[r2SCAN] Ti₃MgN₄ [Cmmm]: small-sphere absorption in water over the 400–700 nm range = 16 μm²/μm³, small-sphere absorption in water over the 700–1350 nm range = 20 μm²/μm³
[r2SCAN] SnNa₁₅Ge₈P [Cmcm]: 5s-projected electron count per Sn site in the occupied bands = 1.7, mean energy of the filled tin 5s states measured from the valence band edge = -6.46 eV, 5p-projected electron count per Sn site in the occupied bands = 4.0, mean energy of the filled tin 5p states measured from the valence band edge = -0.96 eV, 4s-projected electron count per Ge site in the occupied bands = 1.6, mean energy of the filled germanium 4s states measured from the valence band edge = -8.20 eV
[r2SCAN] Rb₂PtC₄N₄ [Imma]: calculated SOC-corrected minimum direct gap = 2.44 eV
[r2SCAN] La4Y15Sc [P4/mmm]: average QTAIM atomic volume of La = 37.5 Å³, average QTAIM atomic volume of Y = 33.0 Å³, average QTAIM atomic volume of Sc = 36.8 Å³
[r2SCAN] Ti13Nb3 [Amm2]: avg. Bader charge (Ti) = 0.26 e, avg. Bader charge (Nb) = -1.12 e
[r²SCAN+rVV10] CeP [Fm3̄m]: Ce 5d PDOS at EF (states/eV/Ce atom) = 0.16, Ce 4f PDOS at EF (states/eV/Ce atom) = 2.24, P 3p PDOS at EF (states/eV/P atom) = 0.036
[r²SCAN+U] FeCuRaF₇ [C2]: energy separation to the next valence band of the same spin = 0.00 eV
[r²SCAN+rVV10 shifted to the HSE06 gap] C₁₀H₄N₂S₆ [P1̄]: refractive index at 589 nm in a direction 24° from the b axis = 1.67, refractive index n at 6° from [100] (λ = 589 nm) = 2.31, RI at 589 nm (29° from the c axis) = 2.48
[r²SCAN+U] V2OF5 [P1]: calculated direct gap Eg^dir = 1.39 eV
[r2SCAN] AuAgCuMg₃Y₃ [P6̄]: 4d-projected electron count per Y site in the occupied bands = 2.3, Y 4d-band center vs. EF (occupied states) = -1.76 eV, 3d-projected electron count per Cu site in the occupied bands = 9.8, Cu 3d-band center vs. EF (occupied states) = -3.12 eV, 4d-projected electron count per Ag site in the occupied bands = 9.8, Ag 4d-band center vs. EF (occupied states) = -5.35 eV
[r²SCAN+rVV10] AgCa₂Sb [P4/mmm]: real part of the dielectric function at 633 nm = -1.5, dielectric loss factor ε″ at 633 nm wavelength = 11
[r2SCAN] Rh₄Ca₃Ge₄ [Immm]: density of states at the Fermi level = 0.41 per eV per atom
[r2SCAN] Ni₂W [Immm]: 5d-projected electron count per W site in the occupied bands = 5.1, W 5d-band center vs. EF (occupied states) = -3.43 eV, 3d-projected electron count per Ni site in the occupied bands = 8.8, Ni 3d-band center vs. EF (occupied states) = -2.40 eV
[r2SCAN] HfTaMn [Imma]: intraband plasma frequency = 3.55 eV, root mean square (RMS) electron velocity on the Fermi surface = 3.26 ×10⁵ m/s, bulk resistivity × electron mean free path = 13.9 ×10⁻¹⁶ Ω m², minimum plasma frequency = 3.01 eV, ωp,max = 4.19 eV, best-axis ρλ = 10.5 ×10⁻¹⁶ Ω m²
[HSE06] Ga₃PtNa₃O₈ [R3̄m]: calculated band gap Eg = 4.33 eV
[r2SCAN] Sn₂Ta₅Ti [P4̄m2]: Ti-site Vzz = -2.02 ×10²¹ V/m², titanium electric field gradient (EFG) asymmetry parameter = 0.00, Ti NQCC (absolute value) = 12.1 MHz, frequency of the uppermost Ti NQR line = 2.59 MHz, Sn-site Vzz = -0.30 ×10²¹ V/m², tin electric field gradient (EFG) asymmetry parameter = 0.97